First-principles data

DFT (LDA) run on barium strontium hafnium oxide (BaSrHf2O6) in P4/mmm, no. 123 finished: computed band gap = 3.49 eV